Calculations on Ni6O5(OH)2 [R-3m] with r²SCAN+U+rVV10 yield a largest atomic moment of 1.68 μB, a magnetisation of 0.00 T and a lead of parallel spins over the best other order of -92 meV per magnetic atom.

With DFT (r2SCAN), we obtain for CrHfAs [No. 62] a volume of 16.3 Å³ per atom.

With r²SCAN+rVV10, we obtain for Ga3Br5 [I41/acd] a formation energy of -0.81 eV per atom.

With DFT (r2SCAN), we obtain for PdCu2GeO5 [No. 2] a largest atomic moment of 0.61 μB, a magnetisation of 0.00 T and a lead of parallel spins over the best other order of -41 meV per magnetic atom.

Calculations on a SnNi9(151) slab [No. 65] with DFT (r2SCAN) yield a surface energy of 1.76 J/m².

Calculations on Ta2ZrC2 [No. 8] with DFT (r2SCAN) yield a density of 11.73 g/cm³, an energy above competing phases of 29 meV/atom, a cohesive energy of 8.16 eV/atom and a states at Fermi level of 0.20 per eV per atom.

With r²SCANh, we obtain for anatase-type ZrO2 a formation energy of -3.73 eV per atom. Measurements on ZrO2 (monoclinic, P21/c) find a formation enthalpy of -1101 kJ/mol.

With DFT (r2SCAN), we obtain for Zn2NiSr3Sb4 [No. 28] a density of 5.72 g/cm³, an energy above competing phases of 76 meV/atom, a cohesive energy of 3.07 eV/atom and a states at Fermi level of 0.24 per eV per atom.

With DFT (r2SCAN), we obtain for Ga9W [No. 8] a volume of 19.4 Å³ per atom.

Calculations on Mn3TeCl10 [No. 34] with r²SCAN+rVV10 yield a bulk modulus of 33 GPa.

With hybrid DFT (HSE06), we obtain for Al2SiO5 [Pnnm] a Young's modulus in HSE06 of 241 GPa, a shear modulus in HSE06 of 97 GPa, a bulk modulus in HSE06 of 157 GPa and a Young's modulus over density of 76.5 GPa cm³/g. In the lab, it shows a shear modulus of 99.1 GPa (andalusite, 298 K, Voigt-Reuss-Hill average) and a bulk modulus of 165.9 GPa (andalusite, single crystal, Voigt average of single-crystal stiffnesses, Brillouin scattering). In the lab, Al2SiO5 (sillimanite, Pnma) shows a Young's modulus of 236 GPa (single crystal, isotropic average).

Calculations on FeF3 [P63/mmc] with r²SCAN+U yield a shear modulus of 14 GPa and a Young's modulus of 40 GPa.

Calculations on the (112) surface of SrCoGe [I41md] with DFT (r2SCAN) yield a surface energy of 0.78 J/m².

Calculations on MoSn2O7 [No. 4] with r²SCAN+rVV10 yield a formation energy of -1.99 eV per atom.

With PBEsol+DMFT at 600 K with a fixed double counting, paramagnetic, we obtain for Pd3FeSi2 [No. 11] (double counting: fixed, bands: pbesol, kelvin: 600) a paramagnet's gap by DMFT of 0.0 eV, a mass enhancement by DMFT of 2.17, an electronic heat capacity coefficient γ by DMFT, per formula unit of 26.3 mJ/(mol K²), a paramagnet's largest lasting local moment along one axis by DMFT of 1.10 μB and a largest instantaneous local moment along one axis by DMFT of 1.93 μB.

With r²SCAN+rVV10, we obtain for PdAg3YO4 [No. 62] a computed band gap of 1.37 eV.